Calculated properties

Compound; Symmetry; System; Method; ΔE vs. the undeformed cell [meV/atom]; Axial stress under uniaxial loading (tensile positive) [GPa]
PbGeC2; #115; uniaxially strained by -1% along [110]; DFT (PBEsol); 0.778; -1.609